Calculations on Au2 Cd1 Ge1 Te4 (space group Amm2, no. 38) with LDA yield a density of states within about 0.4 eV of the Fermi level of 0.457 states/eV per atom.

With LDA, we obtain for N3 P5 Sn4 (space group R3, no. 146) a density of states within about 0.4 eV of the Fermi level of 0.263 states/eV per atom.

With GAM, we obtain for Cr1 Mo4 Si3 (space group I4/mcm, no. 140) (+1% isotropic strain within the (100) plane) a density of states within about 0.4 eV of the Fermi level of 0.749 states/eV per atom.

Calculations on Fe6AlGaSi4 (space group P6/mmm) with rVV10 yield a density of states within about 0.4 eV of the Fermi level of 0.645 states/eV per atom, a spin polarisation near the Fermi level of -55.81 % and a largest spin moment on one atom of 1.484 μB.

Calculations on VW3S4Te4 (space group P3m1) with TPSS yield a density of states within about 0.4 eV of the Fermi level of 0.438 states/eV per atom and a spin polarisation near the Fermi level of -0.24 %.

With HSE06, we obtain for Pd8SbP2 (space group C2/m) a density of states within about 0.4 eV of the Fermi level of 0.287 states/eV per atom.

With r²SCAN, we obtain for In1 Mn4 Ni1 Se8 (space group F-43m, no. 216) (remark: doubtful) a density of states within about 0.4 eV of the Fermi level of 0.380 states/eV per atom, a spin polarisation near the Fermi level of 96.71 %, a shear modulus (Hill average) of 20.98 GPa, a Young's modulus (Hill average) of 56.92 GPa, an elastic constant C11 of 81.85 GPa and an elastic constant C12 of 58.23 GPa.

With r2SCAN+rVV10, we obtain for C7 Ge8 Si1 (space group P3m1, no. 156) (+0.8% isotropic strain within the (0001) plane) a density of states within about 0.4 eV of the Fermi level of 0.226 states/eV per atom, an energy relative to the unstrained cell of 1.243 meV/atom and a mean in-plane stress, positive in tension of 2.110 GPa.

Calculations on Ag1 Al1 Cd2 Se4 (space group Pmm2, no. 25) with LDA yield a density of states within about 0.4 eV of the Fermi level of 0.060 states/eV per atom.

With r²SCAN, we obtain for HfTaO4 (space group P4/nmm) (at 5 GPa) (remark: doubtful: the average over energy may be far from the value at the Fermi level itself, and can even change the other way) a density of states within about 0.4 eV of the Fermi level of 0.648 states/eV per atom.

Calculations on Ag3 Au8 (space group C2/m, no. 12) (+3% biaxial strain parallel to (001), zero out-of-plane strain) with OFR2 yield a density of states within about 0.4 eV of the Fermi level of 0.274 states/eV per atom.

Calculations on MoWSi4 (space group P4/nmm) (+2% biaxial strain in the (001) plane) with TM yield a density of states within about 0.4 eV of the Fermi level of 0.110 states/eV per atom, an energy relative to the unstrained cell of 16.86 meV/atom and a mean in-plane stress, positive in tension of 9.942 GPa.